r²SCAN+rVV10 predicts that the reaction SiH3* → SiH2* + H* (further dissociation; following SiH3(NiPr2) → SiH3* + NiPr2*; the grafted Si is bonded to one O of the surface) on pristine anatase TiO$_{2}$(101) (surface cell area 1.16 nm²) has a Bader charge of the reacting O atom at the transition state of -1.51 e, a Bader charge of the reacting Ti atom at the transition state of 2.25 e, a Bader charge of the reacting Si atom at the transition state of 3.05 e and a Bader charge of the reacting H atom at the transition state of -0.48 e.
r²SCAN+rVV10 gives the reaction Zr-O-H* + GaMe3 → Zr-O-GaMe2* + CH4 (next cycle's ligand exchange; following O-H* + ZrCl4 → O-ZrCl3* + HCl and then O-ZrCl3* + H2O → O-ZrCl2(OH)* + HCl and then O-ZrCl2(OH)* + H2O → O-ZrCl(OH)2* + HCl and then O-ZrCl(OH)2* + H2O → O-Zr(OH)3* + HCl; the grafted Zr is bonded to one O and one OH of the surface) on α-cristobalite SiO2(101) with 4.9 single silanols per nm² (1.63 nm² cell) (remark: charges from the smooth valence density) a Bader charge on the reacting O atom in the transition state of -1.26 e, a Bader charge on the reacting H atom in the transition state of 0.49 e, a Bader charge on the reacting Ga atom in the transition state of 1.37 e and a Bader charge on the reacting C atom in the transition state of -0.46 e.
r²SCAN+rVV10 gives the etch step *InBr2 + HBr(g) → *InBr2-Br + H (on 1 Br), where Br is shared with In (HBr splitting its H-Br bond; once the site has reacted with 2 HBr) on bare bixbyite In2O3(111) (1.78 nm² cell) (remark: the reference surface relaxed to a lower form; the site starts with other ligands than the equation's; charges from the smooth valence density) a Bader charge of the reacting O atom at the transition state of -1.27 e, a Bader charge of the reacting In atom at the transition state of 1.89 e, a Bader charge of the reacting Br atom at the transition state of -0.39 e and a Bader charge of the reacting H atom at the transition state of 0.27 e.